Computed values

r²SCAN predicts that Cu2Au8Ga (C2/m) has a volume-normalized absorption cross section of a small nanosphere in water (400–700 nm) of 26 μm²/μm³ and a volume-normalized absorption cross section of a small nanosphere in water (700–1350 nm) of 2.1 μm²/μm³. r²SCAN gives Y₄SiPS₂ (P2/m) a volume-normalized absorption cross section of a small nanosphere in water (400–700 nm) of 15 μm²/μm³ and a volume-normalized absorption cross section of a small nanosphere in water (700–1350 nm) of 12 μm²/μm³. r²SCAN predicts that Ag₈AuZn₂ (C2/m) has a volume-normalized absorption cross section of a small nanosphere in water (400–700 nm) of 35 μm²/μm³ and a volume-normalized absorption cross section of a small nanosphere in water (700–1350 nm) of 0.65 μm²/μm³. r²SCAN predicts that BaCaPd2P2 (P-3m1) has a volume-normalized absorption cross section of a small nanosphere in water (400–700 nm) of 31 μm²/μm³ and a volume-normalized absorption cross section of a small nanosphere in water (700–1350 nm) of 5.5 μm²/μm³. r²SCAN gives Mg₈Ag₂In (Imm2) a volume-normalized absorption cross section of a small nanosphere in water (400–700 nm) of 8.4 μm²/μm³ and a volume-normalized absorption cross section of a small nanosphere in water (700–1350 nm) of 2.5 μm²/μm³. r²SCAN gives SrAgGe₂ (P2₁/m) a volume-normalized absorption cross section of a small nanosphere in water (400–700 nm) of 12 μm²/μm³ and a volume-normalized absorption cross section of a small nanosphere in water (700–1350 nm) of 6.1 μm²/μm³. r²SCAN predicts that TiMo₂Al (F-43m) has a volume-normalized absorption cross section of a small nanosphere in water (400–700 nm) of 9.4 μm²/μm³ and a volume-normalized absorption cross section of a small nanosphere in water (700–1350 nm) of 3.3 μm²/μm³. r²SCAN gives Ba2Ir4In13 (Cmc21) a volume-normalized absorption cross section of a small nanosphere in water (400–700 nm) of 15 μm²/μm³ and a volume-normalized absorption cross section of a small nanosphere in water (700–1350 nm) of 5.3 μm²/μm³.